DFT results

Compound & System & Method & Remark & log₁₀ of the second-order rate constant (cm³ molecule⁻¹ s⁻¹) in the infinite-pressure limit at 100 °C & log₁₀ of the second-order rate constant (cm³ molecule⁻¹ s⁻¹) in the infinite-pressure limit at 200 °C & log₁₀ of the second-order rate constant (cm³ molecule⁻¹ s⁻¹) in the infinite-pressure limit at 300 °C & log₁₀ of the second-order rate constant (cm³ molecule⁻¹ s⁻¹) in the infinite-pressure limit at 400 °C \\
\hline
ligand redistribution SiHCl3(g) + Al(C2H5)3(g) → SiCl3CH2CH3(g) + AlH(C2H5)2(g) & - & transition-state theory with Eckart tunneling on ωB97M-V//ωB97X-D3(BJ) & not checked against measurements & -27.0 & -24.7 & -23.2 & -22.1 \\
the gas-phase reaction MoOF4 + Si(OH)2(OSiH3)2 → Mo(OSi(OH)(OSiH3)2)(OH)F4 & second reactant: a molecular model of a geminal silanol; surface modeled: silica & transition-state theory with Eckart tunneling on r2SCAN-D4//ωB97X-D3(BJ) & not checked against measurements & -24.1 & -22.6 & -21.5 & -20.7 \\
gas-phase reaction Si(OCH3)3(CH2CH2CH3) + Si(OH)2(OSiH3)2 → Si(OCH3)2(CH2CH2CH3)(OSi(OH)(OSiH3)2) + CH3OH & second reactant: a molecular model of a geminal silanol; surface modeled: silica & transition-state theory with Eckart tunneling on r2SCAN-D4//ωB97X-D3(BJ) & not checked against measurements & -26.3 & -24.7 & -23.5 & -22.7 \\
the gas-phase abstraction Ru(PhEt)(chd) + CH3 → Ru(cyclo[C(CH2CH2)CHCHCHCHCH])(chd) + CH4 & PhEt: ethylbenzene, chd: 1,3-cyclohexadiene & transition-state theory with Eckart tunneling on r2SCAN-D4//ωB97X-D3(BJ) & not checked against measurements & -18.0 & -17.2 & -16.5 & -16.0 \\
the gas-phase silylation InCl3 + SiH2Cl2 → In(SiHCl2)Cl2 + HCl & - & transition-state theory with Eckart tunneling on PW6B95-D3(BJ)//ωB97X-D3(BJ) & not checked against measurements & -34.5 & -30.3 & -27.5 & -25.5 \\
the gas-phase ligand exchange Rh(CH2CHCH2)(CO)2 + AlCl3 → RhCl(CO)2 + Al(CH2CHCH2)Cl2 & - & transition-state theory with Eckart tunneling on PW6B95-D3(BJ)//ωB97X-D3(BJ) & not checked against measurements; in ωB97M-V at 300 °C it's limited by the products' separation, so only an upper bound; overstated, as the saddle lies below the reactants & -30.3 & -25.5 & -22.4 & -20.2 \\
the gas-phase reaction HF + Si(OH)3(Si(OH)3) → SiH(OH)3 + SiF(OH)3 & second reactant: a molecular model of an oxygen vacancy, which is an Si-Si bond; surface modeled: silica & transition-state theory with Eckart tunneling on CCSD(T)//ωB97X-D3(BJ) & not checked against measurements & -30.3 & -26.8 & -24.5 & -22.8 \\
the gas-phase protolysis Rh(CH2CHCH2)3 + CH3CH(CH3)OH → Rh(CH3CH(CH3)O)(CH2CHCH2)2 + CH3CHCH2 & - & transition-state theory with Eckart tunneling on PBE0-D3(BJ)//ωB97X-D3(BJ) & the same calculation in ωB97M-V missed its lab check on rates & -23.7 & -22.1 & -21.1 & -20.4 \\
gas-phase reaction HfCp2Cl2 + Si(O)(OSiH3)2 → Hf(OSi(OSiH3)2(cyclo[CHCHCHCHCH]))CpCl2 & second reactant: a molecular model of a silanone, which is an Si=O; surface modeled: silica & transition-state theory with Eckart tunneling on ωB97M-V//ωB97X-D3(BJ) & not checked against measurements & -23.7 & -22.2 & -21.2 & -20.4 \\
the gas-phase silylation Al(CH3)2Cl + SiH2Cl2 → Al(SiHCl2)(CH3)Cl + CH4 & - & transition-state theory with Eckart tunneling on r2SCAN-D4//ωB97X-D3(BJ) & not checked against measurements & -30.3 & -27.1 & -24.9 & -23.4 \\
gas-phase reaction Si(CH3)3(N(CH3)2) + HOSiH2OSiH2OH → Si(CH3)3(OSiH2OSiH2OH) + HN(CH3)2 & second reactant: a molecular model of a pair of neighbouring silanols; surface modeled: silica & transition-state theory with Eckart tunneling on ωB97M-V//ωB97X-D3(BJ) & not checked against measurements; a proton relay through the neighboring OH wasn't searched, and can be far lower; part of the path wasn't followed, so the barrier may be higher & -21.0 & -20.3 & -19.8 & -19.4 \\
gas-phase reaction SnCl4 + HI → SnCl3I + HCl & - & transition-state theory with Eckart tunneling on PW6B95-D3(BJ)//ωB97X-D3(BJ) & the same calculation in ωB97M-V missed its lab check on rates & -22.4 & -20.4 & -19.0 & -18.0 \\
gas-phase oxidative addition NbCp(CO)3 + NH3 → NbH(NH2)Cp(CO)3 & - & transition-state theory with Eckart tunneling on r2SCAN-D4//ωB97X-D3(BJ) & the same calculation in ωB97M-V missed its lab check on rates; may be far slower at low pressure & -16.4 & -15.9 & -15.5 & -15.1 \\
the gas-phase oxidative addition RhCl3 + SiH4 → RhH(SiH3)Cl3 & - & transition-state theory with Eckart tunneling on ωB97M-V//ωB97X-D3(BJ) & this method missed its lab check on rates; a ground state's spin is unsure; overstated, as the saddle lies below the reactants; may be far slower at low pressure & -9.4 & -9.7 & -10.1 & -10.5 \\
gas-phase abstraction pathway from MoOF4 + CH3 to MoOF3 + CH3F & - & transition-state theory with Eckart tunneling on PW6B95-D3(BJ)//ωB97X-D3(BJ) & not checked against measurements & -14.8 & -14.3 & -13.9 & -13.6 \\
the gas-phase protolysis Ir(CH2CHCH2)(CO)3 + HCOOH → Ir(HCOO)(CO)3 + CH3CHCH2 & - & transition-state theory with Eckart tunneling on r2SCAN-D4//ωB97X-D3(BJ) & the same calculation in ωB97M-V missed its lab check on rates & -24.5 & -22.4 & -21.0 & -20.0 \\